[B2GP-PLYP-D3(BJ)//ωB97X-D3(BJ)] the gas-phase ion-pair formation e⁻ + GaMe(NH2) → Ga(NH2)⁺ + CH3⁻ + e⁻ (remark: not checked against measurements): 0 K thermochemical threshold energy = 9.64 eV
[HSE06 on r2SCAN geometries] SiC (P63mc), Ti on Si's site at the Si core of the basal 90° Shockley partial, 4H polytype, Burgers vector 1/3⟨1-100⟩, line along ⟨11-20⟩, glide plane (0001), core structure: glide set, with the single-period reconstruction, one defect per 12.3 Å of line (remark: the same calculation in r2SCAN missed its lab check in Si): defect–dislocation binding energy at EF = EV + 0.76 eV, positive for attraction = 1.35 eV, defect–dislocation binding energy at EF = EV + 2.61 eV, positive for attraction = 0.71 eV
[ωB97M-V//ωB97X-D3(BJ)] TaOCl⁺ + Cl dissociation pathway of isolated TaOCl2⁺ (remark: not checked against measurements): dissociation energy at 0 K = 4.49 eV
[ωB97M-V//ωB97X-D3(BJ)] the gas-phase oxidative addition Rh(acac) + SiH4 → RhH(SiH3)(acac), acac: acetylacetonate (remark: this method missed its lab check on transition metals' reaction enthalpies; a ground state's spin is unsure; the bond is only partly broken in the product): enthalpy change from reactants to products at 298 K = -180.1 kJ/mol, Gibbs free energy of reaction at 100 °C and 1 bar = -118.5 kJ/mol, Gibbs free energy of reaction at 200 °C and 1 bar = -101.8 kJ/mol, Gibbs free energy of reaction at 300 °C and 1 bar = -85.3 kJ/mol, Gibbs free energy of reaction at 400 °C and 1 bar = -69.0 kJ/mol
[B2GP-PLYP-D3(BJ)//ωB97X-D3(BJ)] the gas-phase dissociation AlH(NEt2) → AlH + NEt2 (remark: not checked against measurements): BDE at 0 K = 2.50 eV
[HSE06 on r2SCAN geometries] amorphous InGaZnO4 (a-InGaZnO4), In atom (neighbours O at 2.03, 2.16, 2.22 and 2.32 Å; H at 1.89 and 2.45 Å; nearest metal In at 3.13 Å; 1.89 Å from the defect) at an O vacancy holding two H (charge 0; as two H on metals; the missing O was bonded to 2 In and 1 Zn; nearest metals In at 2.0 Å, In at 2.4 Å, Zn at 3.2 Å, Ga at 3.3 Å and Ga at 3.6 Å) (remark: such values missed their lab check, which had only other elements; a learned potential made the glass): ¹¹⁵In nuclear quadrupole coupling constant (C_Q) = -357 MHz, asymmetry parameter η of the electric field gradient tensor = 0.39
[ωB97M-V//ωB97X-D3(BJ)] gas-phase dissociation Ge(NHMe)4⁺ → Ge(NHMe)3 + NHMe⁺ (rearranged) (remark: not checked against measurements): dissociation energy at 0 K = 1.66 eV
[RPBE + defect scattering theory] Ru2Al3 (I4/mmm), Ru on Al's site, the 2a Al site (remark: not checked against measurements): average residual resistivity per at.% over crystal directions, dilute limit = 61.3 μΩ cm per at.%
[harmonic transition-state theory on r2SCAN+rVV10//rev-vdW-DF2] CH3CH(CH3)NCH2* dissociation to CH3CH(CH3)NCH* + H* at the (111) surface of nickel (remark: the same calculation in rev-vdW-DF2 missed its lab check on barriers): log10 of the forward rate constant in s⁻¹ at 200 °C = 12.4, log10 of the forward rate constant in s⁻¹ at 300 °C = 12.6, log10 of the forward rate constant in s⁻¹ at 400 °C = 12.7, log10 of the site-normalized backward rate constant in s⁻¹ at unit coverages, 300 °C = 7.3, log10 of the probability of reaction per surface impingement from the gas at 300 °C = 0.0
[ωB97M-V without VV10//ωB97X-D3(BJ)] gaseous SO2Cl2, name: sulfuryl chloride (remark: not checked against measurements): orientationally averaged static electronic polarizability = 8.42 Å³
[HISS] monoclinic hafnium dioxide, Au_Hf, net spin 1 μB at charge 0 and 0 μB at charge -1 (remark: one charge is never the lowest (negative U); such barriers missed their lab check, and real ones can be far lower): classical electron capture barrier at charge 0 from the configuration coordinate diagram = 1.94 eV, Marcus barrier height for electron trapping at the defect with charge 0 = 1.94 eV
[r2SCAN] sapphire (aluminium oxide), Zn_Al, in its lowest form at each charge (remark: not checked against measurements): V_rel (q = -1, EF = VBM) = 5.6 Å³, trace of the relaxation volume tensor for q = -1, EF at the CBM = -2.4 Å³, slope of defect formation energy vs. (001) biaxial tensile strain, charge state -1, Fermi level at VBM = -239 meV/%, ∂E_form/∂ε for [100] uniaxial loading with free lateral relaxation, tensile strain positive, charge -1, Fermi energy at the VBM = -84 meV/%
[a collision-limit estimate on PBE0-D3(BJ) with Lindemann falloff] the gas-phase reaction cyclo[CH2CH2CH2CH2CH2CH2CHCH] → cyclo[CH2CH2CH2CH2CH2CHCHCH] + H (remark: not checked against measurements): upper bound on the rate constant as log10(k/s⁻¹), 300 °C, 100 Pa N2 = -13.3
[vdW-DF2] SiPh(OMe)3 adsorbed on bare Mo(110), coverage 0.65 per nm², intact (remark: the same calculation in r2SCAN+rVV10 missed its lab check): adsorption energy E_ads (negative = exothermic) = -1.96 eV
[DD-RSH-CAM] inverse spinel dizinc stannate (P4122), La_Zn, on the 4c site with 4 O neighbours at a mean 1.99 Å: nearest-neighbour La–O distance, charge state +1 = 2.20 angstrom, off-center displacement of La (charge state +1) = 0.05 angstrom
[LAK on r2SCAN geometries] GaN (P63mc) with Mg on 1.39% of the Ga sites (6.1×10²⁰ cm⁻³), periodic array of neutral dopants, at the undoped r2SCAN lattice, no spin-orbit coupling (remark: the same calculation in HSE06 missed its lab check): conductivity effective mass along c for the undoped host with rigid bands at the same hole concentration = 1.55 mₑ, conductivity effective mass perpendicular to c for the undoped host with rigid bands at the same hole concentration = 1.46 mₑ
[r2SCAN] amorphous Ga2O3 (a-Ga2O3), O atom (neighbours Ga at 1.78 Å (which has 4 O), Ga at 1.81 Å (4 O); 3.04 Å from the defect) at an O vacancy holding one H (charge -1; as H on metal; the missing O was bonded to 3 Ga; nearest metals Ga at 1.1 Å, Ga at 1.6 Å, Ga at 2.5 Å, Ga at 3.1 Å and Ga at 3.4 Å) (remark: not checked against measurements; a learned potential made the glass; metals trap two of the electrons, and in HSE06 such forms are almost never as stable as charge +1; without the cell's charged background, about 0.2 eV higher per unit of positive charge; with the core hole its sign may differ): initial-state contribution to the O 1s binding energy shift from the average over O atoms in the defect-free film = -0.77 eV, O 1s binding energy shift without final-state effects, relative to the same atom in the absence of the defect = -0.80 eV
[r2SCAN+rVV10//PBE0-D3(BJ)] gas-phase reaction Sc(N(CH3)2)3 → Sc(CH3NCH2)(N(CH3)2) + HN(CH3)2 (remark: the same calculation in ωB97M-V missed its lab check on main-group barriers; the saddle lies below the separated products): ΔH‡ at 298 K for one step = 139.7 kJ/mol
[r2SCAN] an O vacancy holding one H in amorphous In-Ga-Zn oxide (In:Ga:Zn = 1:4:1), charge +1, with H bonded to Ga at 1.55 Å, Ga at 2.16 Å, and 2.58 Å from the nearest O (remark: a learned potential made the glass; this method's wavenumbers just missed their lab check): highest harmonic wavenumber of H = 1920 cm-1, Bader charge of the hydrogen atom = -0.42 e
[PBE0-D3(BJ)/SMD//B3LYP-D4] wet-etch step in which aqueous HF2⁻ breaks the Hf-O bond of the HfO2 cluster model Hf(OH)3-OHf(OH)3, 2 further explicit waters, etchant at 1 mol/L, a path on which the metal first binds the new group (remark: this method missed its lab check; includes the metal's uptake of water; the metal may hold too few waters; forms with a further bridge, which can be much lower, were left out): Gibbs free energy of association of the separated reactants into the reactant complex at 25 °C = -26.2 kJ/mol, Gibbs free energy of the first transition state (Hf-F bond formation) relative to the separated reactants at 25 °C = -10.1 kJ/mol, Gibbs energy change at 25 °C from the separated reactants to the first intermediate (bond uncleaved, metal bearing a new group other than water) = -82.0 kJ/mol, Gibbs free energy of the second transition state (H transfer) relative to the separated reactants at 25 °C = -66.2 kJ/mol, Gibbs energy of the 2nd intermediate with respect to the infinitely separated reactants at 25 °C (bond retained, new group other than water coordinated to the metal) = -87.5 kJ/mol, Gibbs energy of the third activated complex (Hf-F bond forming) minus the summed Gibbs energies of the individual reactants at 25 °C = -66.4 kJ/mol
[RPBE//r2SCAN+rVV10] (111) surface of silicon with one H atop every top-layer Si atom, etch step (*Si)GeCl3 + HF(g) → *SiH + GeCl3F(g) (HF breaking the last Ge-Si back bond), 1.15 nm² cell (remark: r2SCAN+rVV10 missed its lab check on barriers): reaction barrier with respect to the adsorbed reactant = 2.32 eV, transition state energy with respect to the separated reactants = 2.27 eV, reverse barrier height referenced to the adsorbed products = 2.34 eV
[r2SCAN+rVV10] clean Si(001)-(2×1) with one P substituted at the closest like top-layer site that is not bonded to the reaction site, reaction SiH4(g) → SiH3* + H* (dissociative adsorption) at the two atoms of one dimer (bare Si and bare Si), 2.36 nm² cell: new Si-Si bond length in the product = 2.34 angstrom, H-Si internuclear distance across the new bond in the optimized product structure = 1.49 angstrom
[r2SCAN+rVV10] one Ti atom on free-standing monolayer 1H-WS2 with one W vacancy, where it lands (remark: this method missed its lab check): perpendicular distance from the mid-plane of the sheet = 0.00 angstrom
[r2SCAN-D4//ωB97X-D3(BJ)] the gas-phase dissociation Ni(C2Me2)(CO)2 → Ni(C2Me2)(CO) + CO, C2Me2: 2-butyne (remark: not checked against measurements): BDE at 0 K = 1.96 eV